When C1 Si7 (space group P-4m2) is calculated with GGA-PBE, the density of states within about 0.4 eV of the Fermi level is 0.066 states/eV per atom.
We ran GGA-PBE on As at the Si position (As<sub>Si</sub>) in MnP-type PtSi (1 out of 16) and found that its density of states within about 0.4 eV of the Fermi level is 0.263 states/eV per atom.
We ran GGA-PBE on a neutral Sn-on-Ag antisite (site 1 of 2) in ε-Ag3Sn (space group Pmmn) (32-atom cell) and found that its density of states within about 0.4 eV of the Fermi level is 0.306 states/eV per atom.
We ran GGA-PBE on As1 Ga1(11-20) surface (space group P6<sub>3</sub>/mmc) (5.6-Å-thick slab) and found that its density of states within about 0.4 eV of the Fermi level is 0.508 states/eV per atom.
We ran DFT-LDA on ordered Si<sub>0.5</sub>Ge<sub>0.125</sub>Sn<sub>0.375</sub> (space group P2) and found that its density of states within about 0.4 eV of the Fermi level is 0.085 states/eV per atom.
When N1 Ti1 (space group I4/mmm) (at a (001) biaxial strain of +0.75%) is calculated with GGA-PBEsol, the density of states within about 0.4 eV of the Fermi level is 0.412 states/eV per atom.
When Al6 Zn1 (space group R-3m) is calculated with GGA-PBE, the density of states within about 0.4 eV of the Fermi level is 0.373 states/eV per atom.
We ran rVV10 on a neutral S vacancy (V<sub>S</sub>) (site 5 of 7) in Mo3 Re1 S7 Te1 (space group P3m1) (supercell size: 36 atoms) and found that its density of states within about 0.4 eV of the Fermi level is 0.263 states/eV per atom.
When As at the S position (As<sub>S</sub>) in Cd3 S2 Se1 (space group I4/mmm) (10% As-doped) is calculated with GGA-PBEsol (remark: doubtful), the density of states within about 0.4 eV of the Fermi level is 0.226 states/eV per atom.
We ran PW91 on a neutral Ti-on-Na antisite in O3-NaTiO2 (space group R-3m) (28-atom cell) and found that its density of states within about 0.4 eV of the Fermi level is 0.403 states/eV per atom, its spin polarisation near the Fermi level is 31.10 % and its largest spin moment on one atom is 0.537 μB.
When a neutral O interstitial in TaWSSe3 (space group P3m1) (24-atom cell) is calculated with GGA-PBE (remark: doubtful: the average over energy may be far from the value at the Fermi level itself, and can even change the other way), the density of states within about 0.4 eV of the Fermi level is 0.235 states/eV per atom.
We ran WC on α-Nb<sub>2</sub>C (space group Pnma) and found that its density of states within about 0.4 eV of the Fermi level is 0.450 states/eV per atom.
We ran PBE+D3(BJ) on a neutral Fe vacancy (V<sub>Fe</sub>) in Fe1 Nb1 Se4 (space group P-6m2) (supercell size: 24 atoms) (remark: doubtful) and found that its density of states within about 0.4 eV of the Fermi level is 0.615 states/eV per atom.
When hexagonal close-packed Zr is calculated with GGA-PBEsol, the density of states within about 0.4 eV of the Fermi level is 1.096 states/eV per atom.
We ran rev-vdW-DF2 on ordered NiGe<sub>0.125</sub>Si<sub>0.875</sub> (space group Cm) and found that its density of states within about 0.4 eV of the Fermi level is 0.290 states/eV per atom.
When Zn at the In position (Zn<sub>In</sub>) in Ti<sub>2</sub>InN MAX phase (12.5% Zn-doped) is calculated with DFT-LDA, the density of states within about 0.4 eV of the Fermi level is 0.494 states/eV per atom.
We ran r²SCAN on MnFe (space group Pm-3m) and found that its density of states within about 0.4 eV of the Fermi level is 1.096 states/eV per atom, its spin polarisation near the Fermi level is -75.10 % and its largest spin moment on one atom is 3.444 μB.
We ran DFT-LDA on Cr at the Nb position (Cr<sub>Nb</sub>) in Nb1 P1 (space group P-6m2) (biaxial ε<sub>∥</sub> = +1.5% on (0001), 25% Cr) and found that its density of states within about 0.4 eV of the Fermi level is 0.434 states/eV per atom.
We ran PW91 on a neutral Mo vacancy (V<sub>Mo</sub>) in ordered W<sub>0.5</sub>Mo<sub>0.5</sub>Si<sub>2</sub> (space group P4/mmm) (supercell size: 24 atoms) and found that its density of states within about 0.4 eV of the Fermi level is 0.186 states/eV per atom.
When Pb at the Tl position (Pb<sub>Tl</sub>) in Li3 Te3 Tl1 (space group Pm-3m) (1 out of 8) is calculated with r2SCAN+rVV10 (remark: doubtful), the density of states within about 0.4 eV of the Fermi level is 0.348 states/eV per atom.
When NbWS2Se2 (space group P3m1) is calculated with DFT-LDA, the density of states within about 0.4 eV of the Fermi level is 0.387 states/eV per atom.
We ran GGA-PBE on S2 Se2 Sn1 W1 (space group P-6m2) and found that its density of states within about 0.4 eV of the Fermi level is 0.398 states/eV per atom.
We ran GGA-PBEsol on N at the C position (N<sub>C</sub>) (site 3 of 6) in C2 Si1 Ta1 (space group P3m1) (1 out of 18) and found that its density of states within about 0.4 eV of the Fermi level is 0.348 states/eV per atom.
We ran rSCAN on La1 Li1 P2 Sn1 (space group Pmmm) and found that its density of states within about 0.4 eV of the Fermi level is 0.296 states/eV per atom.
We ran PBE+D3(BJ) on Cl at the Se position (Cl<sub>Se</sub>) (site 3 of 3) in S1 Se1 Ti1 (space group P3m1) (1 out of 12) and found that its density of states within about 0.4 eV of the Fermi level is 0.313 states/eV per atom.
When an atomically thin sheet of ordered Sn<sub>0.5</sub>Ge<sub>0.5</sub>STe<sub>0.5</sub>Se<sub>0.5</sub> is calculated with revPBE+D3, the density of states within about 0.4 eV of the Fermi level is 0.291 states/eV per atom.
When Al1 Ga1 N1 P1 (space group Pmm2) is calculated with GGA-PBEsol (remark: doubtful), the density of states within about 0.4 eV of the Fermi level is 0.053 states/eV per atom.
When ordered Hf<sub>0.25</sub>Zr<sub>0.75</sub>C (space group I4/mmm) is calculated with GGA-PBE, the density of states within about 0.4 eV of the Fermi level is 0.156 states/eV per atom.
We ran DFT-LDA on a neutral W-on-vanadium antisite (W<sub>V</sub>) in N3 V1 W2 (space group R32) (supercell size: 24 atoms) and found that its density of states within about 0.4 eV of the Fermi level is 0.496 states/eV per atom.
When Sn at the Ge position (Sn<sub>Ge</sub>) in Ge2 Ru2 Th1 (space group I4/mmm) (1 out of 10) is calculated with r²SCAN, the density of states within about 0.4 eV of the Fermi level is 0.448 states/eV per atom.
When Bi substituting for W in NbWCN (space group Pmm2) (12.5% Bi) is calculated with GGA-PBE, the density of states within about 0.4 eV of the Fermi level is 0.202 states/eV per atom.
When Co3RuSi8 (space group Pm-3m) is calculated with GGA-PBE, the density of states within about 0.4 eV of the Fermi level is 0.420 states/eV per atom.